[r²SCAN] interstitial H in amorphous Sn-Zn oxide (Sn:Zn = 1:2), mean over O sites bonded to 1 Sn + 2 Zn (remark: a learned potential made the glass; not checked against measurements): site energy relative to the O-site mean in charge state +1 = -0.23 eV